Computed values

PdAu (11$\bar{2}$0) (No. 166) (7.2 Å slab) was studied in PBE, where its density of states within about 0.2 eV of the Fermi energy equals 0.765 states/eV per atom.
FeCo$_{3}$ (111) (No. 221) (8.0 Å slab) was studied in r2SCAN, where its density of states within about 0.2 eV of the Fermi energy equals 0.835 states/eV per atom, its spin polarization ratio near the Fermi energy equals -73.62 % and its largest atomic spin magnetic moment equals 2.991 μ_B.